Simulation summary

| Crystal | Space group | System | Functional | Remark | Result |
|---|---|---|---|---|---|
| V2MnGe | No. 40 | - | r2SCAN+SOC | - | magnetocrystalline anisotropy coefficient 0.065 MJ/m³; anisotropy energy E_ani 0.010 meV per magnetic atom |
| ZrTa2Ir2Ga2 | No. 166 | 193Ir Mössbauer resonance | r2SCAN meta-GGA | - | electric quadrupole splitting at the iridium nucleus 1.42 mm/s; principal EFG component Vzz at the Ir site 9.18 ×10²¹ V/m²; ηQ(Ir) 0.00 |
| cadmium(II) selenide | No. 186 | gadolinium incorporated on the cadmium sublattice, under growth conditions most conducive to the defect, on the 2a site at (0, 0, 0) | r2SCAN+rVV10 with HSE06 band edges | further charges may be stable | defect formation energy ΔHD,q (q = +1, EF = EV) -0.34 eV; defect formation energy ΔHD,q (q = 0, EF = EV) 1.20 eV |
| Cr2Rh9Pd | P4/mmm | - | r2SCAN meta-GGA | - | Curie temperature (Tc) 665 K; T_ord (mean field) 841 K; paramagnetic Curie–Weiss temperature 841 K; magnon bandwidth W 273 meV |
| In6Ga2Bi | No. 12 | - | r2SCAN meta-GGA | - | E_hull 95 meV atom⁻¹ |
| TiVCo | No. 63 | - | r2SCAN+SOC | - | magnetocrystalline anisotropy coefficient 0.0091 MJ/m³; anisotropy energy E_ani 0.0023 meV per magnetic atom; magnetic anisotropy field HK 0.094 T; hardness parameter κ 0.44; upper limit of the energy product 11 kJ/m³ |
| Bi3SbTe6 | No. 166 | conduction electrons | HSE06+SOC | - | 900 K Seebeck coefficient when doped to 1e+18 carriers per cubic centimeter 8 μV/K; 900 K Seebeck coefficient when doped to 1e+19 carriers per cubic centimeter -19 μV/K |
| Ca2CoRh2Ir2B4 | No. 69 | 193Ir Mössbauer resonance | r2SCAN meta-GGA | - | electric quadrupole splitting at the iridium nucleus 5.04 mm/s; principal EFG component Vzz at the Ir site 31.8 ×10²¹ V/m²; ηQ(Ir) 0.41 |
| Ti2IrPdAl2 | No. 187 | 193Ir Mössbauer resonance | r2SCAN meta-GGA | - | electric quadrupole splitting at the iridium nucleus 3.61 mm/s; principal EFG component Vzz at the Ir site 23.4 ×10²¹ V/m²; ηQ(Ir) 0.00 |
| Mg2PtSi | No. 194 | neutral platinum monovacancy, in the platinum-rich limit | r2SCAN meta-GGA | ends as another defect, in which one Si atom has moved into the empty site | energy of formation 3.74 eV |
| LN-type zinc metatitanate | - | titanium self-interstitial | DD-RSH-CAM | - | (4+/3+) transition level above the valence band 3.83 eV; (4+/3+) transition level below the conduction band 1.85 eV; (3+/2+) triple donor level above the valence band 4.18 eV |
| BiGeTe3 | No. 162 | iodine incorporated on the tellurium sublattice | DD-RSH-CAM | - | (+/−) transition level above the valence band 0.55 eV; (+/−) transition level below the conduction band 0.17 eV |
| EuAuAs | No. 194 | - | r2SCAN meta-GGA | - | magnitude of e²qQ/h at the Au site 518 MHz; maximum gold nuclear quadrupole resonance (NQR) frequency 259 MHz |
| BaNi2Ir | R-3m | 193Ir Mössbauer spectrum | r2SCAN meta-GGA | - | electric quadrupole splitting at the iridium nucleus 2.63 mm/s; principal EFG component Vzz at the Ir site 17.0 ×10²¹ V/m²; ηQ(Ir) 0.00 |
| ScGeSbO6 | P42nm | O vacancy, site 4c at 0.21 0.21 0.83 | DD-RSH-CAM | further charges may be stable | (2+/0) transition level above the valence band 3.06 eV; (2+/0) transition level below the conduction band 2.04 eV |
| La6RuIrPt2 | No. 146 | - | r2SCAN meta-GGA | - | principal EFG component Vzz at the Ir site -4.24 ×10²¹ V/m²; ηQ(Ir) 0.00 |